Computed values

Q: What does r²SCAN+rVV10 give for TlAgAlF7 (Imma) (remark: or more)?
A: The hole effective mass in the heaviest direction is 50 m₀.

Q: What does DFT-r2SCAN give for SnTe3O8 (Ia-3)?
A: The hole effective mass in the heaviest direction is 13.07 m₀, the vertical energy spacing from the valence band edge to the next band below is 0.03 eV, the smallest separation ΔE_min to the next band for near-edge hole states is 0.00 eV and the splitting between the spin-up and spin-down valence band maxima is 0.00 eV.

Q: What does r²SCAN+rVV10 give for Ba2Ga2GeP2N8 (Pmn21)?
A: The hole effective mass in the heaviest direction is 3.90 m₀, the vertical energy spacing from the valence band edge to the next band below is 0.22 eV, the smallest separation ΔE_min to the next band for near-edge hole states is 0.00 eV and the splitting between the spin-up and spin-down valence band maxima is 0.00 eV.

Q: What does r²SCAN+rVV10 give for AlGeSi2Te (R-3m)?
A: The hole effective mass in the heaviest direction is 1.23 m₀, the vertical energy spacing from the valence band edge to the next band below is 0.24 eV, the smallest separation ΔE_min to the next band for near-edge hole states is 0.14 eV and the splitting between the spin-up and spin-down valence band maxima is 0.00 eV.